{"formula": "trigonal CaBa3Ge2O8", "sg": "P-3m1, no. 164", "xc": "DFT-r2SCAN", "formation energy [eV/atom]": -2.8}
{"formula": "orthorhombic Ni2CoTa", "sg": "Amm2, no. 38", "xc": "DFT-PBEsol", "formation energy [eV/atom]": -0.4}
{"formula": "trigonal PtSnTiS6", "sg": "P3m1, no. 156", "xc": "optPBE-vdW", "remark": "doubtful: it includes the strain energy of another functional's geometry", "formation energy [eV/atom]": -0.8}
{"formula": "K7NaO4", "sg": "Imm2", "xc": "DFT-PBEsol", "formation energy [eV/atom]": -1.0}